| Compound | System | Functional | Result |
|---|---|---|---|
| second transition state in the aqueous cleavage of the Zn-O bond of Zn(OH)(H2O)2-OSn(OH)3 (a cluster model of an oxide of In, Ga, Zn or Sn, such as IGZO or ITO) by oxalic acid | 3 further explicit waters, etchant at 1 mol/L, a path on which the metal first binds the new group; at this point: Zn-O forms | ωB97M-V/SMD//B3LYP-D4 | Zn–O(leaving group) Wiberg bond index 0.13 |
| intermediate in the aqueous cleavage of the Zn-O bond of Zn(OH)(H2O)2-OIn(OH)2(H2O) (a cluster model of an oxide of In, Ga, Zn or Sn, such as IGZO or ITO) by HF with H3O⁺ | 3 further explicit waters, etchant at 1 mol/L, its parts already together, a path on which the metal first binds the new group; at this point: with the bond whole and a new group other than water on the metal | ωB97M-V/SMD//B3LYP-D4 | Zn–O(leaving group) Wiberg bond index 0.14; Wiberg bond index of the newly formed Zn–F bond 0.12 |